DFT results

rev-vdW-DF2 predicts that the band of the bend of OH bonded to Si (mixed with the Si-O stretch of OH bonded to Si; 3 modes per cell) at the reacting site after the step O-H* + O-HfBr3* → (O)2HfBr2* + HBr (earlier: HfBr4 binds at O-H and loses Br as HBr) on amorphous SiO2 with 4.1 OH/nm² (1.5 nm² cell) (remark: not checked against measurements; one small patch, and a learned potential made the glass; the product may have lower forms; less sure, as it couples to atoms that were held) has an out-of-plane IR intensity per cell of 82 km/mol.